Simulation summary

hexagonal Zn2AsI (P-6m2), at 1 GPa
functional: LDA
electronic DOS g(EF): 0.210 states/eV per atom
average vF: 6.017 10⁵ m/s

hexagonal Rh6MgP4 (P-6m2), +2% biaxial strain in the (0001) plane
functional: r2SCAN
perpendicular strain ε⊥ along the (0001) normal: -2.446 %

WVS4, sheet, +2.4% biaxial strain in its plane
functional: r2SCAN
min. optical phonon freq. at Γ (imag. as negative): 146.4 1/cm

W2Ti2S3Se5 (P3m1)
functional: GFN1-xTB (tight binding)
atomic volume: 18.0 Å³/atom

Hf2ZrS6 (C2/m), +1% biaxial strain in the (001) plane
functional: PBE+D3(BJ)
directional harmonic mean hole mass ⟨1/mh*⟩⁻¹: 0.672 m_e
total energy per atom referenced to zero strain: 2.082 meV/atom
average in-plane normal stress (+ tensile, − compressive): 1.613 GPa

RuO2, nanosheet
functional: PBEsol
vacuum work function: 6.26 eV

tetragonal WHfCN (P4/mmm)
functional: PBE
atomic volume: 11.2 Å³/atom

ZrTa6C7 (R-3m)
functional: PET-OMAD-S (machine-learned potential)
atomic volume: 11.2 Å³/atom

orthorhombic PbBaPBr (Pmm2)
functional: PBEsol+D3(BJ)
atomic volume: 41.7 Å³/atom

trigonal GeSc4Te7 (P-3m1)
functional: LDA
remark: doubtful: it includes the strain energy of another functional's geometry
enthalpy of formation: -0.98 eV per atom

trigonal ordered LiCl0.5Br0.5 (P3m1)
functional: PBEsol
remark: without LO-TO splitting
highest-frequency Γ mode without LO–TO splitting: 373 1/cm

double perovskite IrLaBa2O6 (R-3), +2.4% biaxial strain in the (0001) plane
functional: PET-OMat-S (machine-learned potential)
total energy per atom referenced to zero strain: 9.919 meV/atom
average in-plane normal stress (+ tensile, − compressive): 4.063 GPa